- TiTaAl6 [P4/mmm], neutral N interstitial, 32-atom cell, from the pure elements: MACE-MPA-0 (machine-learned potential) formation energy E_f -1.22 eV
- trigonal SnSi5Ge6 [P3m1], neutral Ge vacancy (site 1 of 6), vs. pure elements, 36 atoms/cell: SevenNet-0 (machine-learned potential) formation energy E_f 1.77 eV
- Al2PAs [Cm], neutral As vacancy (site 3 of 3), 48-atom cell, from the pure elements: revTPSS (remark: doubtful: it includes the strain energy of another functional's geometry) formation energy E_f 3.95 eV
- monoclinic Al4SnO8 [C2/m], neutral O vacancy (next to 1 Al), vs. pure elements, 26 atoms/cell: DFT-r2SCAN (remark: doubtful: it includes the strain energy of another functional's geometry) formation energy E_f 5.35 eV
- cubic GaAl3N4 [P-43m], neutral interstitial H, vs. pure elements, 32 atoms/cell: DFT (LDA) formation energy E_f 2.94 eV
- trigonal Sc5InN6 [P-3m1], neutral In on the Sc site (site 1 of 3), vs. pure elements, 36 atoms/cell: SevenNet-l3i5 (machine-learned potential) formation energy E_f 4.62 eV
- orthorhombic BAlPSb [Pmm2], neutral Al vacancy, vs. pure elements, 32 atoms/cell: DFT-r2SCAN (remark: doubtful: it includes the strain energy of another functional's geometry) formation energy E_f -1.23 eV
- InGa3O6 [R3], neutral In vacancy, 40-atom cell, from the pure elements: SevenNet-l3i5 (machine-learned potential) formation energy E_f 7.90 eV
- tetragonal In6P3As2Sb [P-4m2], neutral In vacancy (site 3 of 3), vs. pure elements, 24 atoms/cell: DFT-PBEsol formation energy E_f 3.65 eV
- triclinic Sn6Ge3Si5 [P1], neutral Si vacancy (next to 1 Ge and 3 Si), vs. pure elements, 28 atoms/cell: DFT (LDA) (remark: doubtful: it includes the strain energy of another functional's geometry) formation energy E_f 2.28 eV
- BiSb3Te6 [P1], neutral Te-on-Sb antisite (site 1 of 3), 30-atom cell, from the pure elements: PBE+D3(BJ) (remark: doubtful) formation energy E_f 0.76 eV
- trigonal Sn4Ge7Si [P3m1], neutral Ge on the Sn site (site 1 of 4), vs. pure elements, 36 atoms/cell: rev-vdW-DF2 (remark: doubtful: it includes the strain energy of another functional's geometry) formation energy E_f -0.21 eV
- rhombohedral AuCd [R-3m], neutral Cd on the Au site, supercell size: 32 atoms, chemical potential limit: Au-rich: PET-OMat-S (machine-learned potential) formation energy E_f 0.19 eV
- Re3MoO12 [P4/mmm], neutral O vacancy (site 1 of 4), 32-atom cell, from the pure elements: DFT-r2SCAN (remark: doubtful) formation energy E_f 4.01 eV
- orthorhombic HfTi3Si8 [Amm2], neutral Ti vacancy (site 2 of 2), vs. pure elements, 36 atoms/cell: r2SCAN+rVV10 (remark: doubtful: it includes the strain energy of another functional's geometry) formation energy E_f 3.17 eV
- trigonal In3GaTe2Se2 [P3m1], neutral Ga vacancy, vs. pure elements, 32 atoms/cell: revPBE+D3 (remark: doubtful: it includes the strain energy of another functional's geometry) formation energy E_f 2.22 eV
- rhombohedral SnSiGe2 [R3m], neutral Sn vacancy, vs. pure elements, 28 atoms/cell: LAK (remark: doubtful: it includes the strain energy of another functional's geometry) formation energy E_f 1.85 eV
- WMoSe4 [P-3m1], neutral Se-on-Mo antisite, 36-atom cell, from the pure elements: PET-OMAD-S+D3(BJ) (machine-learned potential) formation energy E_f 4.55 eV
- Pd2TeSe3 [Pc], neutral Se-on-Te antisite, 24-atom cell, from the pure elements: r2SCAN+rVV10 (remark: doubtful: it includes the strain energy of another functional's geometry) formation energy E_f 0.04 eV
- In2AlP2Sb [Imm2], neutral Al vacancy, 30-atom cell, from the pure elements: PET-OMat-S (machine-learned potential) formation energy E_f 2.44 eV
- trigonal Ge7Sn [P3m1], neutral Ge vacancy (site 7 of 7), supercell size: 32 atoms, chemical potential limit: Ge-rich: DFT-PBEsol (remark: doubtful) formation energy E_f 2.07 eV
- MnCoPt3Ni3 [P-4m2], neutral Pt-on-Co antisite, 32-atom cell, from the pure elements: MACE-MPA-0 (machine-learned potential) formation energy E_f 0.10 eV
- orthorhombic TaNb2Al9 [Immm], neutral interstitial H, vs. pure elements, 36 atoms/cell: DFT-PBEsol formation energy E_f 0.47 eV
- monoclinic AlB5N6 [Cm], neutral interstitial O, vs. pure elements, 36 atoms/cell: SevenNet-0 (machine-learned potential) (remark: doubtful: it includes the strain energy of another functional's geometry) formation energy E_f 0.31 eV